Calculated properties

Calculations on V6BiSb3 [R3m] with r2SCAN meta-GGA (remark: doubtful: the cell and its end members may not have kept one structure) yield an energy of mixing ΔE_mix (reference states: V3Sb2 and V3Bi2, both in space group R-3m) of 17.49 meV atom⁻¹.
Calculations on V3BiSb [R-3m] with optB86b-vdW (remark: doubtful: it includes the strain energy of another functional's geometry) yield an energy of mixing ΔE_mix (reference states: V3Sb2 and V3Bi2, both in space group R-3m) of 19.83 meV atom⁻¹.